First-principles data

* Sc8As3PSe4 (R-3m), B substituting for Se (site 1 of 2), 1 in 8: r2SCAN unit-cell edge length a 7.676 Å, unit-cell edge length c 18.79 Å, avg. dopant–NN distance (6 neighbors) 2.501 Å, relative change in volume per atom -1.547 %